DFT results

cubic NaCr$_{7}$O$_{12}$ (Im-3, #204) by PBE+U => maximum spin magnetic moment on a single atom 3.030 μB
Gd4IrIn (F-43m) by PBE+U => maximum spin magnetic moment on a single atom 7.030 μB
monoclinic Mg$_{2}$FeAs$_{2}$O$_{8}$ (P2$_{1}$/c, #14) by PBE+U => maximum spin magnetic moment on a single atom 3.770 μB
tetragonal CeAgCuGe$_{2}$ (I-4m2, #119), biaxially strained by +1% in the (001) plane, cell otherwise fixed by DFT (PBEsol) => maximum spin magnetic moment on a single atom 0.739 μB
tetragonal Fe$_{3}$Co$_{2}$Ni (P4/mmm, #123), +3% uniaxial deformation along [001] by PW91 => maximum spin magnetic moment on a single atom 2.673 μB
monoclinic MnSnN$_{2}$ (C2/m, #12), (010) biaxial strain, ε = +2.4% by DFT (r2SCAN) => maximum spin magnetic moment on a single atom 4.450 μB
orthorhombic MnS$_{2}$ (manganese disulfide) (Pnnm, #58) by DFT-LDA (remark: not the ground state) => maximum spin magnetic moment on a single atom 0.789 μB; vs observed: MnS2 (Pa-3): ordered moment 5 μB (for Mn, 4.2 K)
orthorhombic MnB$_{4}$ (manganese tetraboride) (Immm, #71), AFM, alternating (001) planes by DFT (PBE) => maximum spin magnetic moment on a single atom 0.733 μB